Calculated properties

## KInH2 (Cmcm)
HSE06 results
b lattice parameter: 12.75 Å
lattice parameter c: 4.971 Å
avg. distance from In to its 2 NNs: 1.828 Å

## tetragonal barium calcium tungsten oxide (I4/m)
PBEsol results
remark: doubtful: two programs disagree under PBEsol
αc at 300 K: -2.417 ×10⁻⁶ K⁻¹

## tetragonal FeSr2O2Cl2 (I4/mmm)
r2SCAN results
calculated band-gap energy: 0.00 eV

## hexagonal BaHOI (P63mc)
r2SCAN+D3(BJ) results
remark: without LO-TO splitting
top zone-centre optical mode: 3726 1/cm